Calculated properties

r2SCAN-D4//ωB97X-D3(BJ) run on dissociative electron attachment to gas-phase COS yielding O⁻ and CS (remark: not checked against measurements) finished: Eth (thermochemical, 0 K) = 5.85 eV
optB88-vdW//rev-vdW-DF2 run on HCl* → Cl* + H* on Cl-precovered Rh(111) (4.0 Cl atoms/nm²), cell cross-section 1.01 nm^2 (remark: the same calculation in rev-vdW-DF2 missed its lab check on clean surfaces' barriers; the saddle is mainly another motion than the bond's breaking; the clean surface's value is doubtful) finished: ΔETS relative to the clean surface (gas-phase reference for both) = 0.04 eV
RPBE//r2SCAN+rVV10 run on initially clean (0001) facet of α-phase Al₂O₃ with HF adsorbed to a surface density of 10.2 × 10¹⁴ molecules/cm², removal of one surface atom as H2O(g), 1.37 nm^2 surface supercell (remark: not checked against measurements; a rebuilt layer, which a real surface needn't reach; an upper bound) finished: energy cost of removal at the easiest site found, with any ligands abstracted from the surface = 0.65 eV
PBEsol ΔSCF on r2SCAN+rVV10 geometries run on bare a-InGaZnO₄, surface O atom (bonded to Ga, Zn and In, and to Zr of the adsorbate; 1.7 Å below the adsorbate-free surface's top heavy atom) beside intact adsorbed ZrCl4, at a coverage of 0.86/nm² (remark: its lab check passed, but had no case like this; one small patch, and a learned potential made the glass) finished: O 1s BE (vs. E_vac of the adsorbate-free surface, one-point calibration to experiment) = 536.46 eV, XPS chemical shift of O 1s from the substrate component = 0.37 eV